Simulation summary

HSE06 run on V2Ir9Zn (space group P4/mmm), Cu substituting for Zn, 1 in 4 finished: density of states N(E) averaged over approximately EF ± 0.4 eV = 0.533 states/eV per atom
optB88-vdW run on Zn₂Zr₃Sc₂ (space group R3m), substitutional gold on the zinc site (next to 4 Sc, 3 Zn and 4 Zr), 1-in-8 replacement (remark: doubtful: the average over energy may be far from the value at the Fermi level itself, and can even change the other way) finished: density of states N(E) averaged over approximately EF ± 0.4 eV = 0.798 states/eV per atom